Compound & Space group & Method & Calculated VBM–CBM gap [eV] \\
\hline
hexachlorobenzene (perchlorobenzene) & - & HSE06+D3(BJ) & 4.53 \\
Bi4Pd4TiZrMg2 & I-4 & WC & 0.00 \\